Simulation summary

When the (11-20) surface of alpha-Fe2O3 in R-3c (7.0 Å film) is calculated with PET-OMat-S (machine-learned potential), the surface energy is 1.22 J/m². In the lab, Fe2O3 (R-3c) shows a mean surface energy of 1.35 J/m² (300 K).
We ran DFT-r2SCAN on I substituting for Te in SrPdTe in P63/mmc (1 in 18) and found that its lattice parameter a is 4.656 Å, its unit cell dimension c is 8.534 Å, its average bond length at the dopant site (3 nearest neighbors) is 2.785 Å and its atomic volume change ΔΩ/Ω_0 is 0.446 %.
We ran SG4 on the hexagonal Ti4Al3(0001) surface in P6_3/m (11.2 Å film) (remark: doubtful: it includes the strain energy of another functional's geometry) and found that its surface energy is 1.99 J/m².
We ran DFT-PBEsol on the orthorhombic Ti5In(100) surface in Cmmm (8.2 Å film) and found that its D(E) averaged from about 0.2 eV below to about 0.2 eV above E_F is 1.544 states/eV per atom.
When the (001) surface of UPO4Cl in Cmcm (3.5 Å film) is calculated with DFT-r2SCAN, the largest single-site spin moment (m_max) is 1.744 μB.
We ran DFT-r2SCAN on the trigonal GaAl3AsSb3(11-20) surface in P3m1 (4.3 Å film) and found that its calculated bandgap is 1.85 eV.
When tetragonal Al2Se2Te in I4_1md is calculated with B3LYP, the calculated widest DOS gap near the Fermi level E_F is 3.735 eV and the calculated occupied-unoccupied gap is 3.735 eV.
We ran PET-OMat-S (machine-learned potential) on tetragonal HfZr5Au2N2 in I4/mmm (remark: doubtful: the cell and its end members may not have kept one structure) and found that its ΔE_mix vs. Pm-3m Hf3AuN and Pm-3m Zr3AuN is -2.095 meV/atom.
We ran HISS on the rhombohedral Na4CdAs2(11-20) surface in R-3m (12.8 Å film) and found that its calculated minimum vertical band gap is 1.087 eV.
We ran DFT-r2SCAN on rhombohedral Ga4AlPSb4 in R3m and found that its D(E) averaged from about 0.4 eV below to about 0.4 eV above E_F is 0.039 states/eV per atom.
When tetragonal IrNiCu2 in P4mm is calculated with DFT-r2SCAN, the E_form is 0.08 eV/atom.
When SrLa4Se5 in I4/mmm is calculated with PET-OMAD-S (machine-learned potential), the V/N is 27.6 Å³/atom.